Computed values

Q: What does ωB97X-D3(BJ) give for gaseous SnCl2(SMe2)⁺ (doublet, cation of: dichloro(dimethyl sulfide)tin)?
A: The Sn Hirshfeld charge is 0.60 e, the least positive chlorine partial atomic charge (Hirshfeld) is -0.09 e, the highest net charge on an individual chlorine atom from Hirshfeld population analysis is -0.08 e, the Hirshfeld charge on the dimethyl sulfide ligand is 0.56 e, the Sn Hirshfeld spin population is 0.57 and the unpaired spin population on each chlorine from Hirshfeld analysis is 0.14.

Task: estimate the transition-state theory on ωB97M-V//r²SCAN+rVV10 result for the reaction O-H* + hexyne → O-(hexyne·H)* (hexyne = 3-hexyne) on β-Si3N4(0001) with 6.0 OH and 6.0 NH per nm² (1.50 nm² cell, gas at 10 Pa) (remark: r2SCAN+rVV10 missed its lab check on sticking probabilities; the slab has a lower form).
Answer: Arrhenius activation energy of the reaction from the adsorbed state at 250 °C 1.98 eV, log k (base 10, k in s⁻¹) for the surface reaction from the adsorbed state at 250 °C -6.5, log10(k<sub>rev</sub>/s⁻¹) at 250 °C -12.5 and log10 of the reactive sticking probability at 250 °C -17.8

Task: estimate the DFT (r2SCAN) result for the (-221) twin boundary in monoclinic HfO<sub>2</sub> (remark: not checked against measurements).
Answer: work of separation of the perfect crystal along the grain boundary planes 4.07 J/m²

Task: estimate the DFT-PBEsol result for diffusion of the Al self-interstitial along the coincidence interface of Al3Sc(111) with Ti-terminated TiN(111) (matched at 1:4 surface cells, rotated by 0°, TiN strained by -3.4% and -3.4%) (remark: the same calculation in r2SCAN missed its lab check; an idealized interface).
Answer: energy change on moving the defect from bulk Al<sub>3</sub>Sc to the boundary (negative if energetically favourable) -0.62 eV

Q: What does transition-state theory on rev-vdW-DF2//r²SCAN+rVV10 give for the etch step (*O)3SiF + HBr(g) → (*O)2SiBrF + *OH (HBr breaking the Si-O back bond) on amorphous SiO2 with 4.1 OH per nm² (at the Si that starts bonded to F at 1.56, O at 1.61, O at 1.62 and O at 1.63 Å, whose 1.63 Å bond breaks, 1.45 nm² cell) (remark: r2SCAN+rVV10 missed its lab check on barriers; one patch of a glass that a learned potential made; one site of one small amorphous model; the surface is metastable, as it has a lower form)?
A: The log₁₀[r(1 Torr, 25 °C)/s⁻¹] for reaction from the gas phase (r per free site) is -11.0, the log₁₀[r(1 Torr, 250 °C)/s⁻¹] for reaction from the gas phase (r per free site) is -5.3, the log₁₀[r(1 Torr, 600 °C)/s⁻¹] for reaction from the gas phase (r per free site) is -2.1, the log10 of the rate constant in s⁻¹ for passage from the adsorbed state through the TS at 25 °C is -9.7, the log10 of the rate constant in s⁻¹ for passage from the adsorbed state through the TS at 250 °C is -0.5 and the log10 of the rate constant in s⁻¹ for passage from the adsorbed state through the TS at 600 °C is 4.3.

Q: What does DFT (r2SCAN) give for aluminium in Fm-3m (stretched along [111] with all other stress components relaxed to a constant 4 GPa hydrostatic pressure, stress and strain in excess of their hydrostatic values) (remark: past the first instability in r2SCAN)?
A: The spacing of the Al-Al neighbours stretched most by the load at 32.5% strain in tension is 3.385 Å.

Q: What does r²SCAN with HSE06 band edges give for Ta in an interstitial position (Ta<sub>i</sub>) in 4H-carborundum in P6<sub>3</sub>mc (using elemental reference phases for the atomic chemical potentials) (remark: a lower state may be missing; not checked against measurements)?
A: The ΔH<sub>f</sub> (E<sub>F</sub> = E<sub>VBM</sub> + E<sub>g</sub>/2) is 9.50 eV and the most stable charge state with the Fermi level at midgap is 2 e.

Q: What does rev-vdW-DF2 give for Ir(CH2CHCH2)(CH2CHCH) adsorbed on Al/Ir-terminated IrAl(110) (remark: this method missed its lab check)?
A: The formation energy referenced to solid Ir and gas-phase CH<sub>4</sub> and H<sub>2</sub> is 4.98 eV.

Task: estimate the HSE06 on r²SCAN geometries result for an O atom (bonded to 2 Ga and 1 Zn at 1.82 to 1.99 Å) in amorphous InGaZnO4 of low density (4.75 g/cm³) (defect-free, quenched sample 3) (remark: such values missed their lab check; a learned potential made the glass).
Answer: ¹⁷O quadrupole coupling C_Q (eQV_zz/h) 5.07 MHz

Task: estimate the optB88-vdW//r²SCAN+rVV10 result for the reaction O-H* + MoO2Cl2 → O-MoO2Cl* + HCl at a full inhibitor layer of 3-hexyne (bound by hexyne + H* → C6H11*; 2.7 per nm²) on amorphous TiO<sub>2</sub> surface with an OH density of 4.1 nm⁻² (1.46 nm² of surface per supercell) (remark: not checked against measurements; one patch of a glass that a learned potential made).
Answer: reaction energy to the adsorbed products, relative to the separated reactants -0.59 eV

Task: estimate the HSE06 + Boltzmann transport with a constant relaxation time result for AlB2-type BaGa<sub>2</sub> in P6/mmm (r²SCAN geometry) (remark: the same calculation in r2SCAN missed its lab check on Hall coefficients for a constant mean free path; the mean Hall coefficient's sign depends on the scattering that is assumed; so anisotropic that a polycrystal's value can lie far from the mean).
Answer: ordinary Hall coefficient for B ∥ a and ω<sub>cτ</sub> ≪ 1 at 295 K (R<sub>H</sub> < 0 for electrons) -12.6 ×10⁻¹⁰ m³/C, 295 K low-field ordinary Hall coefficient (B along c, electrons negative, holes positive) 33.2 ×10⁻¹⁰ m³/C and orientationally averaged weak-field ordinary Hall coefficient at 295 K 2.65 ×10⁻¹⁰ m³/C

Task: estimate the ωB97M-V//PBE0-D3(BJ) result for the gas-phase reaction TiEt4 + NH3 → TiEt3(NH2) + C2H6 (remark: not checked against measurements).
Answer: enthalpy change of the reaction at 298 K -115.0 kJ/mol, ΔG<sub>rxn</sub> at 298 K and 1 bar -114 kJ/mol, ΔG<sub>rxn</sub> at 500 K and 1 bar -115 kJ/mol and ΔG<sub>rxn</sub> at 700 K and 1 bar -116 kJ/mol

Task: estimate the RPBE//r²SCAN+rVV10 result for the reaction CH3* + H* → CH4(g) (recombinative desorption) at two top atoms that surface each other across a trough (Ga-CH3 and As-H) on otherwise bare GaAs(110) (slab model with a 1.35 nm² lateral cell) (remark: not checked against measurements).
Answer: energy change of reaction, final state = separated products -1.08 eV, E<sub>rxn</sub>, adsorbed final state, no desorption -0.94 eV and ΔE<sub>des</sub> of the gaseous product -0.15 eV

Task: estimate the DFT-PBEsol result for B diffusing interstitially in C-type scandium sesquioxide (path: the lowest for long-range travel, charge +3) (remark: a rival form or path lies close; not checked against measurements).
Answer: minimum eigenvalue of ΔP<sub>ij</sub> = P<sub>ij</sub>(saddle) − ⟨P<sub>ij</sub>(ground state)⟩, averaged over orientations, P being the elastic dipole tensor (positive for expansion) -10.9 eV, middle eigenvalue of ΔP = P<sub>saddle</sub> − ⟨P<sub>ground</sub> state⟩, with ⟨ ⟩ the average over orientations (positive for lattice expansion) 1.0 eV and maximum eigenvalue of the elastic dipole difference P<sub>saddle</sub> − ⟨P<sub>gs</sub>⟩, with ⟨ ⟩ the average over orientations (positive = expansive) 1.4 eV

Task: estimate the B2GP-PLYP-D3(BJ)//ωB97X-D3(BJ) result for the dissociation of CH<sub>2</sub>SH into HSCH and H in the gas phase (parent molecule: sulfanylmethyl radical) (remark: not checked against measurements).
Answer: D_0 3.76 eV

Task: estimate the transition-state theory on r²SCAN+rVV10 result for the reaction [C5H14NSi]* + Ru(EtCp)2 → EtCp* + [C5H14NSi]Ru(EtCp)* (Ru(EtCp)2 = bis(ethylcyclopentadienyl)ruthenium) at a full inhibitor layer of (dimethylamino)trimethylsilane (bound by SiMe3(NMe2) → SiC5H14N* + ½ H2; 2.0 per nm²) on bare W(110) surface (1.48 nm² surface unit cell, gas-phase pressure of 10 Pa) (remark: not checked against measurements; from a constrained structure, not a true saddle; the final products' energy is unknown; with estimated vibrations).
Answer: common logarithm of the net per-site reaction rate in s⁻¹ at 150 °C, competition from other reactions ignored -55.7, common logarithm of the net per-site reaction rate in s⁻¹ at 250 °C, competition from other reactions ignored -45.4 and common logarithm of the net per-site reaction rate in s⁻¹ at 350 °C, competition from other reactions ignored -38.4